Calculated properties

At the HSE06 on r²SCAN geometries level, an O atom (bonded to 2 In and 1 Ga; 2.51 Å from the defect) at an O vacancy (charge 0; the missing O was bonded to 1 In and 2 Ga; nearest metals Ga at 1.5 Å, Ga at 1.7 Å, In at 2.3 Å, In at 3.5 Å and In at 3.6 Å) in amorphous In-Ga oxide (In:Ga = 1:1) (remark: such values missed their lab check; a learned potential made the glass) shows a C_Q(¹⁷O) of 5.79 MHz.

According to DFT-HSE06, substitutional Ir on the Ti site in rutile titanium dioxide (P4₂/mnm, tetragonal) (charge +3, spin 1, about D2h symmetry, nucleus: Ti with 6 O at 1.84 to 2.10 Å, 3.08 Å from the atom with the most spin, mean of 2 alike) (remark: hardly checked against measurements for such a metal; the ground state is unsure) has a ⁴⁷Ti isotropic hyperfine coupling constant of -4.83 MHz and an axial component of the ⁴⁷Ti hyperfine tensor, (A∥ − a_iso)/2 of -1.05 MHz.

According to HSE06 on r²SCAN geometries, an O atom (bonded to 1 In and 4 Zn; 3.97 Å from the defect) at interstitial H (charge +1; as a hydroxyl; nearest metals Zn at 2.2 Å, Zn at 2.4 Å, Zn at 2.5 Å, Zn at 2.6 Å and Zn at 3.0 Å) in amorphous In-Zn oxide (In:Zn = 1:5) (remark: such values missed their lab check; a learned potential made the glass; includes a lasting rearrangement of the glass) has a C_Q(¹⁷O) of -2.28 MHz.

At the LAK on r²SCAN geometries level, an O atom (bonded to 2 Ga and 2 Zn; 3.25 Å from the defect) at an O vacancy holding one H (charge -1; as H on metal; the missing O was bonded to 2 Ga and 2 Zn; nearest metals Ga at 1.8 Å, Zn at 2.2 Å, Ga at 2.4 Å, Zn at 3.3 Å and Ga at 3.6 Å) in amorphous In-Ga-Zn-O (In:Ga:Zn = 1:3:2) (remark: such values missed their lab check; a learned potential made the glass; metals trap two of the electrons, and in HSE06 such forms are almost never as stable as charge +1) shows a C_Q(¹⁷O) of 1.85 MHz.

According to DFT-HSE06, Ti on Mg's site in MgO (Fm-3m) (net spin 1 μB at charge +1 and 2 μB at charge 0) has a generalised configuration coordinate offset ΔQ between the +1 and 0 charge states of 1.15 amu^½ Å and a max. atomic displacement, +1/0 of 0.12 Å.

According to rev-vdW-DF2, an adlayer of CH on the Al-terminated (110) facet of ZrAl₃ in the D0₂₃ structure (1.47 nm² cell) (remark: not checked against measurements) has an average formation energy per adsorbed species at 0.7 per square nanometre, relative to CH₄ and H₂ in the gas phase of 1.05 eV, an average formation energy per adsorbed species at 4.1 per square nanometre, relative to CH₄ and H₂ in the gas phase of 1.31 eV, an average formation energy per adsorbed species at 6.1 per square nanometre, relative to CH₄ and H₂ in the gas phase of 1.37 eV and an average formation energy per adsorbed species at 8.2 per square nanometre, relative to CH₄ and H₂ in the gas phase of 1.43 eV.

At the LAK on r²SCAN geometries level, an O atom (bonded to 2 In and 1 Ga; to 3 In and 1 Ga without the defect; 1.68 Å from the defect) at interstitial H (charge -1; as a hydroxyl; nearest metals In at 2.4 Å, In at 2.5 Å, In at 2.7 Å, In at 2.9 Å and Ga at 3.2 Å) in amorphous In-Ga-Zn-O (In:Ga:Zn = 10:1:1) (remark: such values missed their lab check; a learned potential made the glass; it may ionize in a larger cell; metals trap two of the electrons, and in HSE06 such forms are almost never as stable as charge +1; includes a lasting rearrangement of the glass) shows a C_Q(¹⁷O) of 4.17 MHz.

According to r²SCAN on HSE06 geometries, substitutional N on the O site neighboring substitutional Cl on the O site in monoclinic zirconium dioxide (charge -1, spin 1/2, on the O site with 4 Zr at a mean 2.21 Å and the O site with 3 Zr at a mean 2.09 Å, about C1 symmetry, nucleus: Cl with 3 Zr at 2.42 to 2.63 Å, 2 O at 2.63 to 2.69 Å and 1 N at 2.70 Å, part of the defect, 2.42 Å from the atom with the most spin) has a CQ(³⁵Cl) of 10.5 MHz and a net spin within the atom's Voronoi cell of 0.015 electrons.

At the DFT-r2SCAN level, diffusion of the pair of substitutional Cl and a vacancy on Al sites along the Σ5 (310)[001] symmetric tilt grain boundary in CsCl-type RhAl (remark: not checked against measurements) shows a defect segregation energy with respect to bulk RhAl (negative = bound) of -2.62 eV.

At the CCSD(T)//ωB97X-D3(BJ) level, the gas-phase dissociative ionization e⁻ + AsCl2(OiPr) → AsCl2 + OiPr⁺ (rearranged) + 2 e⁻ (remark: not checked against measurements) shows a 0 K thermochemical limit for the reaction of 9.05 eV.

According to ωB97X-D3(BJ), the post-reactive complex in the gas-phase reaction of Rh(CH₂CHCH₂)(CO)₂ with CH₃CH₂OH to give Rh(CH₃CH₂O)(CO)₂ and CH₃CHCH₂ (singlet) has a H-C bond distance (bond that forms during the reaction) of 1.10 Å and a Mayer bond index of the H-C bond that the reaction creates of 0.96.

According to HSE06 on r²SCAN geometries, an O atom (bonded to 1 Ga and 2 Zn; 3.30 Å from the defect) at an O vacancy (charge 0; the missing O was bonded to 1 Ga and 3 Zn; nearest metals Zn at 1.5 Å, Ga at 1.6 Å, Zn at 2.0 Å, Zn at 2.7 Å and Zn at 3.5 Å) in amorphous In-Ga-Zn-O (In:Ga:Zn = 1:3:6) (remark: such values missed their lab check; a learned potential made the glass) has a C_Q(¹⁷O) of 4.31 MHz.

At the DFT-HSE06 level, Cl_O in amorphous In-Ga-Zn-O (In:Ga:Zn = 2:1:1) (mean over sites) (remark: a learned potential made the glass; not checked against measurements; the sites that gave a value needn't be typical) shows a Fermi level, counted upwards from the conduction band minimum, at which the ion takes two electrons and parts into a neutral O vacancy and a distant ion (charge +1) of 0.36 eV.

At the RPBE on r²SCAN geometries level, substitutional Nb on the Au site in cubic AuAl₂ (purple plague) (Fm3̄m, cubic) (rich limits set by the pure elements or spontaneous vacancies, ignoring other compounds) (remark: not checked against measurements) shows a Nb impurity formation energy in the Au-rich limit, referenced to bulk Nb of 3.56 eV and a Nb impurity formation energy in the Al-rich limit, referenced to bulk Nb of 2.31 eV.

According to TASK, an O vacancy with added 2 H near the interface of amorphous ZrO2 on amorphous SiO2 (0.3 Å into the amorphous ZrO2 from interface 1) (remark: one site in one model; shallow levels aren't counted; the passivant doesn't stay bonded at the defect; a nearby site is lower; a lower state of another sort isn't counted) has a lowest-formation-energy charge state with the Fermi level at the valence band edge of amorphous ZrO₂ of 4 e and a most stable charge state when EF lies at the CBM of a-ZrO₂ of -2 e.

At the rev-vdW-DF2 level, the reaction Al(dmap)Cl* → AlCl* + dmap* on Al/Cu-terminated θ-CuAl2(101) (dmap: 1-dimethylamino-2-propoxide) shows an Al-N bond length in the transition state (breaking bond) of 3.28 Å, a magnitude of the TS imaginary frequency with the slab atoms held fixed of 24 cm⁻¹, a transition-state net Bader charge of the adsorbate of -0.56 e and a zero-point vibrational energy correction to the forward reaction barrier of -0.07 eV.

At the r²SCAN+rVV10 with HSE06 band edges level, substitutional vanadium on the Ga site in tetragonal GaAlSb₂ (P4̄m2, tetragonal) (an ordered alloy, with the pure elements as reservoirs) (remark: not checked against measurements) shows a defect formation energy with EF halfway between the VBM and CBM of 1.21 eV and a most stable charge state with the Fermi level at midgap of 0.00 e.

At the DFT-HSE06 level, substitutional Te on the O site in alpha-aluminum oxide (net spin 1 μB at charge -1 and 0 μB at charge -2) (remark: one charge is never the lowest (negative U); such barriers missed their lab check, and real ones can be far lower) shows a classical electron capture barrier at charge -1 from the configuration coordinate diagram of 0.23 eV.

According to DFT-r2SCAN, a Ge dangling bond (backed by two Si and one Ge) with P in place of the Ge near the interface of SiO2 on relaxed Si0.5Ge0.5(001) (0.9 Å into the Si0.5Ge0.5 from interface 1) (remark: one site in one model; not checked against measurements) has a passivation reaction energy (negative if exothermic) exchanging atoms with black P and Ge (Fermi level at mid-gap of Si0.5Ge0.5) of -0.91 eV.

According to RPBE//r²SCAN+rVV10, the etch reaction FeCl2(s) + 2 pyridine(g) → FeCl2(py)2(g) (py = pyridine) of bulk FeCl₂ crystal (C2/m) (remark: only r2SCAN+rVV10 has a lab check's verdict) has an overall reaction energy, normalised to the number of atoms removed of -0.97 eV.

At the LC-ωPBE-D3(BJ)/SMD//B3LYP-D4 level, the wet chemical oxidation of the Al-Sb bond in AlSb (cluster model Al(OH)₂(H₂O)-SbH₂) by aqueous H₂O₂ (3 further explicit waters, etchant at 1 mol/L, multistep oxidation) (remark: this method missed its lab check; the change with temperature is unreliable; the metal has fewer neighbors than in many solids, so may react far more easily than its film; the metal may hold too few waters; ωB97M-V's barriers on metals are below measured ones) shows a lg(k/s⁻¹) per bond from Eyring theory at 80 °C and c(etchant) = 1 mol/L of 3.1.

According to r²SCAN+rVV10 on rescaled r²SCAN geometries, iodine trapped by the aluminum vacancy in cubic IrAl (Pm3̄m, cubic) (I next to 8 Ir and 6 Al) (remark: not checked against measurements; the real crystal is probably full of vacancies, unlike this ideal one; the small cell strains the interstitial, raising its energy) has an interstitial I–vacancy binding energy without zero-point correction (positive = attractive) of 7.28 eV and an energy released when the vacancy captures an interstitial I atom (positive if exothermic, with r²SCAN zero-point correction) of 7.29 eV.

At the r²SCAN ΔSCF on HSE06 geometries level, an O atom (bonded to 1 Ga at 1.85 Å and 3 Zn at 2.06 to 2.18 Å; 4.9 Å from the defect's centre; 5.9 Å into the amorphous InGaZn4O7 from the other interface) at an O vacancy (charge +2; 5.5 Å into the amorphous InGaZn4O7 from the interface) in a stack of amorphous HfO2 on amorphous InGaZn4O7 (remark: atoms' shifts narrowly missed their lab check; one small model of the interface; includes a wider rearrangement of the stack) shows a ΔBE(O 1s) vs. the interior mean of defect-free amorphous InGaZn₄O₇ of 0.55 eV.

According to harmonic transition-state theory on rev-vdW-DF2, CH₃C(CH₂)NH₂* → CH₃C(CH)NH₂* + H* on Co/Si-terminated CoSi₂(110) (remark: this method missed its lab check on barriers) has a log10(kf/s⁻¹) at 200 °C of 2.9, a log10(kf/s⁻¹) at 300 °C of 4.7, a log10(kf/s⁻¹) at 400 °C of 5.9, a log10 of the reverse rate constant in s⁻¹ at 300 °C, per site at unit coverages of 5.1 and a log10 of the reactive sticking probability at 300 °C of -0.4.

At the DFT-HSE06 level, substitutional Ti on the Ga site neighboring substitutional Be on the Ga site in beta-gallium(III) oxide (C2/m, monoclinic) (charge +1, spin 1/2, on the Ga site with 4 O at a mean 1.84 Å and the Ga site with 6 O at a mean 2.00 Å, about Cs symmetry, nucleus: O with 1 Be at 1.92 Å and 2 Ga at 2.10 Å, with the most spin) shows a ¹⁷O HFC principal value Aii (lowest in magnitude) of 81.1 MHz, an oxygen-17 hyperfine interaction tensor eigenvalue with the middle absolute value of 82.0 MHz, a largest-magnitude principal value of the ¹⁷O hyperfine tensor of -318 MHz and a core-polarisation term of the isotropic ¹⁷O HFCC of 114 MHz.

At the DFT-r2SCAN level, In migration by the interstitial mechanism in TaB2 (P6/mmm) shows a magnetic moment of the indium atom in the minimum-energy configuration of 0 μ_B, a relaxation volume in the lowest-energy state of 31.2 Å³, a d_min(In-B) in the lowest-energy configuration of 2.10 Å and a d_min(In-Ta) in the lowest-energy configuration of 2.65 Å.

According to HSE06 ΔSCF on r²SCAN+rVV10 geometries, a Zr atom (in C9H17N2Zr; bonded to 2 N and 5 C, and to 2 O of the surface) of the adsorbed product of the step ZrCp(NMe2)3 → Zr(C5H5)(NMe2)2* + NMe2* on HfO₂(1̄11) (monoclinic, clean surface) (coverage 0.76 per nm²) (remark: its lab check passed, but had no case like this; its calibration, in a metal, may not carry over; the product may have lower forms; less sure for a transition metal in a compound) has a Zr 3d5/2 binding energy (referenced to the vacuum level of the adsorbate-free surface, calibrated to one measured line) of 186.65 eV.

At the DFT-r2SCAN level, substitutional Ti on Ru sites at the RuAl(110)/3C-SiC(111) interface (Si-terminated SiC) (substituting for Ru 1.1 Å from the interface plane, one solute atom per 1.64 nm², matched at 13:20 surface cells, rotated by 16.1°, SiC strained by 0.8% and -1.3%) (remark: not checked against measurements; an idealized interface, with no sites tried inside the SiC; the host has moments that may be an artifact) shows a solute binding energy relative to a substitutional site in bulk RuAl, negative if bound of -0.26 eV.

At the DFT-HSE06 level, substitutional Re on the Zn site in cubic MgZn₇Se₈ (F4̄3m, cubic) (an ordered alloy, on the 4b site with 4 Se neighbours at a mean 2.47 Å) shows a PL FWHM (300 K, electron capture, initial charge +2) of 0.26 eV.

At the PBEsol on r²SCAN geometries level, interstitial Sn (Snᵢ) diffusion in tetragonal TiTaN₂ (I4₁/amd, tetragonal) (an ordered alloy) (remark: not checked against measurements) shows an activation energy for migration in the [100] direction of 1.68 eV, a migration energy for three-dimensional diffusion of 1.91 eV, a solution energy at the highest saddle point, relative to bulk Sn of 15.01 eV, an energy cost of the true interstitial over the most stable form, where it replaces a host atom on its site of 0.38 eV and a migration barrier for purely interstitial diffusion, without occupying a host lattice site of 1.83 eV.

At the HSE06 on r²SCAN geometries level, Y-doped InGaZnO₄ (R3m, 11.1% of Zn sites substituted, 1.4×10²¹ cm⁻³) (crystal with Ga and Zn in separate layers, periodic array of neutral dopants, at the undoped r2SCAN lattice, no spin-orbit coupling) (remark: this method missed its lab check) shows a m_opt,∥c (undoped host, RBA, matched electron concentration) of 0.534 mₑ and a conductivity effective mass perpendicular to c (pristine host, rigid-band model, same electron density) of 0.424 mₑ.

At the rev-vdW-DF2 level, atomic B on the Si-terminated PtSi(011) surface (axes b < a < c, 1.3 B atoms/nm², most stable site) (remark: metastable, as a structure with a displaced host atom lies lower) shows a vertical offset of B above the highest atoms of the clean substrate of 0.64 Å, a d_min(B–Si) of 1.92 Å, a d_min(B–Pt) of 2.29 Å and a B Bader charge of -0.92 e.